Calculated properties

carbon oxysulfide (COS) (R3m) by r2SCAN+rVV10 → V/N 19.8 Å3/atom
Zr5Si2C3 (R-3m), using the Zr5Ga2C3 cell parameters by PBEsol → stiffness matrix element C44 106.5 GPa, ν (Hill average) 0.206, polycrystalline longitudinal sound velocity 6.918 km/s, isotropic aggregate VS 4.210 km/s, ΘD (elastic) 551.1 K